Formula & Space group & System & Theory & Remark & Result \\
\hline
wurtzite InN & P63mc & Rh on In's site & r2SCAN & - & shortest Rh–N bond length, q = +2 1.94 Å; off-centre displacement of the Rh atom at charge +2 0.03 Å \\
diffusion of the pair of substitutional S and a vacancy on Si sites along the coincidence interface of tetragonal WSi2(110) with N-terminated TiN(111) & - & matched at 4:9 surface cells, rotated by 0.2°, TiN strained by 1.2% and 0.4% & RPBE & the same calculation in r2SCAN missed its lab check; an idealized interface & E_segr vs the same defect in bulk WSi2 (<0 = bound) -1.54 eV \\
bare Ag(111) surface & - & ordered monolayer of the carboxylic acid C13H10O2 (R-COOH → RCOO* + ½ H2, R = biphenyl-4-yl), 4.63 molecules per nm², 2 per cell & optB88-vdW on rev-vdW-DF2 geometries & this kind of calculation missed its lab check; such changes were mostly too negative; noisy by about 0.05 eV & work function shift ΔΦ on coating -0.81 eV \\
(101) face of α-cristobalite (SiO2) bearing 4.9 single silanols (≡Si–OH) per square nanometre & - & reaction O-SiH3* + MeOH → O-SiH2(OMe)* + H2 (co-reactant's ligand exchange; following O-H* + SiH3(NiPr2) → O-SiH3* + HNiPr2; the grafted Si is bonded to one O of the surface), 1.63 nm² cell & r2SCAN+rVV10 & - & E_HOMO (slab, vs. vacuum, before reaction) -8.12 eV; position of the initial slab's lowest empty electronic state relative to E_vac -1.52 eV; Δμ⊥ per cell (TS minus unreacted surface, positive toward vacuum) 0.21 e Å \\
Ir self-adatom on Ir(100) & - & - & RPBE//rev-vdW-DF2 & the same calculation in rev-vdW-DF2 missed its lab check & E_form relative to bulk Ir 0.70 eV \\
the reaction MoBr4* → MoBr3* + Br* on Mo(110) precovered with 10.7 CO per nm² & - & 1.12 nm² cell & harmonic transition-state theory on rev-vdW-DF2 & this method missed its lab check on clean surfaces' barriers; any barrier to entering the layer is left out; may be too fast, as any rise to the separated fragments isn't counted & decadic logarithm of the reactive sticking coefficient at 300 °C in the absence of blocking by the layer 0.0 \\
reaction Al(EtCp)I2* → Al(EtCp)I* + I* on Al/Ir-terminated IrAl(110) & - & - & harmonic transition-state theory on r2SCAN+rVV10//rev-vdW-DF2 & the same calculation in rev-vdW-DF2 missed its lab check on barriers; an adsorbate's ring lies on the surface, and has nearly left its metal; DFT didn't follow the whole path & log10 of the rate constant of the forward reaction in s⁻¹ at 200 °C 12.2; log10 of the rate constant of the forward reaction in s⁻¹ at 300 °C 12.2; log10 of the rate constant of the forward reaction in s⁻¹ at 400 °C 12.3; base-10 logarithm of the per-site reverse rate constant in s⁻¹ at 300 °C and unit coverages 7.8 \\
short-circuited TiN(111)/Al0.67Sc0.33N(0001)/TiN(111) capacitor with a wurtzite film and Ti-terminated electrodes & - & 8 cation planes thick, ordered alloy with zigzag chains of the rarer cation, rock-salt TiN strained to fit the film, abrupt single-domain model, with 1/3 H added for each outermost cation at its top interface & RPBE on r2SCAN+rVV10 geometries & not checked against measurements; the electrode is strained by up to 5.6% & polarisation-induced change in mean electron barrier Δφn (both interfaces, up state minus down state) -0.17 eV; [E(P↑) − E(P↓)]/A -0.40 J/m2 \\